amorphous SiO2 with one OH group to six Si (modelled as Si36O75H6), one He atom, at one cell's bottleneck, in a ring of 9 Si and 9 O atoms, centred 2.05 Å from the nearest atom of the undisturbed glass, closest contact He to O 2.33 Å
functional: r2SCAN+rVV10
remark: not checked against measurements; the glass is a bond-switching model
permeation energy barrier ΔE_perm (top of the easiest pathway through the glass, with the free gas as zero): 0.27 eV
percolation barrier for diffusion through the glass, measured from the deepest site: 0.32 eV
ZPE correction to the permeation barrier: 0.04 eV

a-C:H with a hydrogen content of 36 at.% (simulation cell C₉₆H₅₄), one Xe atom, at one cell's bottleneck, in a ring of 21 C atoms, centred 1.62 Å from the nearest atom of the undisturbed glass, closest contact Xe to H 2.14 Å
functional: r2SCAN on r2SCAN+rVV10 geometries
remark: not checked against measurements; the glass is a bond-switching model
permeation energy barrier ΔE_perm (top of the easiest pathway through the glass, with the free gas as zero): 4.68 eV
percolation barrier for diffusion through the glass, measured from the deepest site: 3.06 eV

phosphosilicate glass with one P to eight Si (modelled as Si32P4O74), one NH3 molecule
functional: r2SCAN+rVV10
remark: not checked against measurements; the glass is a bond-switching model; in some cells a lower path may be missing
median percolation barrier for permeation through 5 glass cells, each measured from the free gas: 0.12 eV
permeation barrier including zero-point energy, from the gas phase to the top of the easiest path through the glass (median over 5 cells): 0.25 eV
median of ETS − E_min for diffusion over 5 cells (TS: highest point of the easiest path through the glass, min: lowest-energy site): 1.01 eV
E_diff incl. ZPE (top of easiest path through the glass vs. lowest site, median of 5 cells): 0.94 eV

hydrogenated a-SiC containing 42 atom % H (Si₄₀C₄₄H₆₀ supercell), one CH4 molecule, at one cell's bottleneck, in a ring of 9 Si and 9 C atoms, centred 1.53 Å from the nearest atom of the undisturbed glass, closest contact H to H 1.67 Å
functional: rev-vdW-DF2 on r2SCAN+rVV10 geometries
remark: not checked against measurements; the glass is a bond-switching model
permeation energy barrier ΔE_perm (top of the easiest pathway through the glass, with the free gas as zero): 2.54 eV
percolation barrier for diffusion through the glass, measured from the deepest site: 2.93 eV